DFT results

Q: What does r2SCAN give for ordered Cd0.8Zn0.2O [R3m]?
A: The onset of strong absorption (10 per μm) is 1.831 eV, the reflectance at 589 nm is 13.73 %, the refractive index at 589 nm is 2.000, the extinction coefficient at 589 nm is 0.522, the refractive index at 193 nm is 1.814 and the extinction coefficient at 193 nm is 0.574.

Q: What does HSE06 give for Ge5Mg2O8Zn [P4mm] (1.5 GPa)?
A: The onset of strong absorption (10 per μm) is 3.798 eV, the reflectance at 589 nm is 17.20 %, the refractive index at 589 nm is 2.417, the extinction coefficient at 589 nm is 0.000, the refractive index at 193 nm is 2.132 and the extinction coefficient at 193 nm is 1.517.

Q: What does HSE06 give for Ba2CuInO3S [P4/nmm] (+1.5% shear strain between [110] and [001])?
A: The onset of strong absorption (10 per μm) is 3.652 eV, the reflectance at 589 nm is 16.47 %, the refractive index at 589 nm is 2.361, the extinction coefficient at 589 nm is 0.099, the refractive index at 193 nm is 2.468 and the extinction coefficient at 193 nm is 0.782.

Q: What does GW (G₀W₀@HSE06) give for monoclinic Ba2BiO6Ta (ε_[001] = -0.75%, uniaxial)?
A: The onset of strong absorption (10 per μm) is 4.476 eV, the reflectance at 589 nm is 14.37 %, the refractive index at 589 nm is 2.221, the extinction coefficient at 589 nm is 0.000, the refractive index at 193 nm is 2.825 and the extinction coefficient at 193 nm is 1.262.

Task: estimate the r2SCAN result for orthorhombic zinc silicon nitride [Pna21] (under +1.8% shear between [100] and [010]).
Answer: onset of strong absorption (10 per μm) 5.346 eV, reflectance at 589 nm 14.20 %, refractive index at 589 nm 2.209, extinction coefficient at 589 nm 0.000, refractive index at 193 nm 2.882 and extinction coefficient at 193 nm 0.857
Experimentally, ZnSiN2 (Pna21) has a refractive index of 2.205 (film, at 676.4 nm, along c, TE max guided mode, assumed to be n_z).

Task: estimate the GW (G₀W₀@r2SCAN) result for Br6TlV [F-43m].
Answer: onset of strong absorption (10 per μm) 2.185 eV, reflectance at 589 nm 31.28 %, refractive index at 589 nm 3.511, extinction coefficient at 589 nm 0.293, refractive index at 193 nm 2.254 and extinction coefficient at 193 nm 1.434

Task: estimate the r2SCAN result for O6Sb2Se [Ccce].
Answer: onset of strong absorption (10 per μm) 3.219 eV, reflectance at 589 nm 19.86 %, refractive index at 589 nm 2.608, extinction coefficient at 589 nm 0.002, refractive index at 193 nm 2.157 and extinction coefficient at 193 nm 1.755

Task: estimate the PBEsol result for AgBC4N4 [P-43m].
Answer: onset of strong absorption (10 per μm) 4.181 eV, reflectance at 589 nm 8.017 %, refractive index at 589 nm 1.790, extinction coefficient at 589 nm 0.000, refractive index at 193 nm 2.068 and extinction coefficient at 193 nm 0.127

Q: What does r2SCAN give for Ba2CdSe2F2 [P-4m2]?
A: The onset of strong absorption (10 per μm) is 3.496 eV, the reflectance at 589 nm is 16.23 %, the refractive index at 589 nm is 2.349, the extinction coefficient at 589 nm is 0.000, the refractive index at 193 nm is 1.721 and the extinction coefficient at 193 nm is 1.287.

Task: estimate the B1WC result for AsHSr [R3m].
Answer: onset of strong absorption (10 per μm) 2.671 eV, reflectance at 589 nm 22.00 %, refractive index at 589 nm 2.767, extinction coefficient at 589 nm 0.000, refractive index at 193 nm 2.366 and extinction coefficient at 193 nm 1.483

Task: estimate the PBEsol result for ordered Mg0.5Zn0.5In2O4 [Amm2].
Answer: onset of strong absorption (10 per μm) 2.839 eV, reflectance at 589 nm 17.59 %, refractive index at 589 nm 2.422, extinction coefficient at 589 nm 0.214, refractive index at 193 nm 2.356 and extinction coefficient at 193 nm 1.070

Q: What does GW (G₀W₀@r2SCAN) give for CuNbO3 [P21/c]?
A: The onset of strong absorption (10 per μm) is 1.822 eV, the reflectance at 589 nm is 34.33 %, the refractive index at 589 nm is 3.591, the extinction coefficient at 589 nm is 0.892, the refractive index at 193 nm is 2.310 and the extinction coefficient at 193 nm is 1.474.

Q: What does r2SCANh give for ordered Li2Sn0.5Si0.5S3 [P1] (ε_[100] = +3%, uniaxial)?
A: The onset of strong absorption (10 per μm) is 3.760 eV, the reflectance at 589 nm is 13.90 %, the refractive index at 589 nm is 2.189, the extinction coefficient at 589 nm is 0.000, the refractive index at 193 nm is 2.609 and the extinction coefficient at 193 nm is 1.120.

Task: estimate the PBEsol result for silver aluminium diselenide [P-4m2].
Answer: onset of strong absorption (10 per μm) 2.636 eV, reflectance at 589 nm 25.51 %, refractive index at 589 nm 2.989, extinction coefficient at 589 nm 0.371, refractive index at 193 nm 2.164 and extinction coefficient at 193 nm 2.106
In experiments on AgAlSe2 (chalcopyrite, I-42d), the refractive index is 2.47.

Q: What does PBEsol give for MgCdSe2 [Amm2] (+0.5% biaxial strain in the (100) plane)?
A: The onset of strong absorption (10 per μm) is 2.779 eV, the reflectance at 589 nm is 21.76 %, the refractive index at 589 nm is 2.730, the extinction coefficient at 589 nm is 0.208, the refractive index at 193 nm is 2.350 and the extinction coefficient at 193 nm is 1.975.

Task: estimate the MN12-SX result for Al2SeSCl2 [Pm].
Answer: onset of strong absorption (10 per μm) 5.599 eV, reflectance at 589 nm 11.05 %, refractive index at 589 nm 1.996, extinction coefficient at 589 nm 0.000, refractive index at 193 nm 2.982 and extinction coefficient at 193 nm 0.546

Task: estimate the PBEsol result for FHZn [Pmn21] (in the unit cell of MgHF).
Answer: onset of strong absorption (10 per μm) 2.935 eV, reflectance at 589 nm 17.18 %, refractive index at 589 nm 2.416, extinction coefficient at 589 nm 0.000, refractive index at 193 nm 1.657 and extinction coefficient at 193 nm 0.995

Q: What does HSE06 give for ClF6Li [R-3]?
A: The onset of strong absorption (10 per μm) is 4.439 eV, the reflectance at 589 nm is 7.034 %, the refractive index at 589 nm is 1.722, the extinction coefficient at 589 nm is 0.000, the refractive index at 193 nm is 1.384 and the extinction coefficient at 193 nm is 0.000.

Q: What does HSE06 give for ordered Cd0.6Zn0.4S [I-4m2]?
A: The onset of strong absorption (10 per μm) is 3.756 eV, the reflectance at 589 nm is 17.14 %, the refractive index at 589 nm is 2.413, the extinction coefficient at 589 nm is 0.000, the refractive index at 193 nm is 3.060 and the extinction coefficient at 193 nm is 1.123.

Task: estimate the r2SCAN+D3(BJ) result for CS2 [Cmce] (-2.4% biaxial strain in the (001) plane).
Answer: onset of strong absorption (10 per μm) 3.404 eV, reflectance at 589 nm 17.09 %, refractive index at 589 nm 2.409, extinction coefficient at 589 nm 0.000, refractive index at 193 nm 1.224 and extinction coefficient at 193 nm 0.053

Q: What does Hartree-Fock give for ordered Sb2SSe1.5Te0.5 [Pm]?
A: The onset of strong absorption (10 per μm) is 4.739 eV, the reflectance at 589 nm is 28.76 %, the refractive index at 589 nm is 3.313, the extinction coefficient at 589 nm is 0.000 and the extinction coefficient at 193 nm is 3.957.

Q: What does r2SCAN give for AlBiO3 [C2/m] (+2% (001) biaxial strain, out-of-plane dimension fixed)?
A: The onset of strong absorption (10 per μm) is 3.857 eV, the reflectance at 589 nm is 15.95 %, the refractive index at 589 nm is 2.330, the extinction coefficient at 589 nm is 0.000, the refractive index at 193 nm is 2.036 and the extinction coefficient at 193 nm is 1.379.

Task: estimate the SOGGA11-X result for ordered Mg0.5Zn0.5S0.5Te0.25Se0.25 [Pm] (in the unit cell of Mg2Cd2S2TeSe).
Answer: onset of strong absorption (10 per μm) 4.993 eV, reflectance at 589 nm 12.78 %, refractive index at 589 nm 2.112, extinction coefficient at 589 nm 0.000, refractive index at 193 nm 3.044 and extinction coefficient at 193 nm 0.974

Task: estimate the GW (G₀W₀@HSE06) result for hexagonal strontium nickelate (3 GPa) (remark: doubtful: the differences between the cells may be largely numerical noise or rounding).
Answer: onset of strong absorption (10 per μm) 4.403 eV